{"compound": "TaVO5", "space_group": "I4mm, No. 107", "method": "DFT-PBE", "enthalpy of formation [eV per atom]": -2.42}
{"compound": "SrAu4CTe", "space_group": "R3m, No. 160", "method": "PW91", "remark": "doubtful: it includes the strain energy of another functional's geometry", "enthalpy of formation [eV per atom]": 0.25}
{"compound": "SiGe", "space_group": "Cm, No. 8", "method": "PET-OMat-S (machine-learned potential)", "enthalpy of formation [eV per atom]": 0.02}
{"compound": "SnC", "space_group": "I-4m2", "method": "DFT-PBEsol", "enthalpy of formation [eV per atom]": 1.24}
{"compound": "TbV2B2", "space_group": "Fddd, No. 70", "method": "DFT-PBE", "enthalpy of formation [eV per atom]": -0.14}
{"compound": "Cu2InAlO4", "space_group": "P2/m, No. 10", "method": "DFT (r2SCAN)", "remark": "doubtful: it includes the strain energy of another functional's geometry", "enthalpy of formation [eV per atom]": -1.78}
{"compound": "TaSi3C2Ge2", "space_group": "Pm", "method": "PET-OMat-S (machine-learned potential)", "enthalpy of formation [eV per atom]": 0.12}
{"compound": "MnRuGa2", "space_group": "P4/mmm, No. 123", "method": "DFT-PBE", "remark": "doubtful: it includes the strain energy of another functional's geometry", "enthalpy of formation [eV per atom]": -0.17}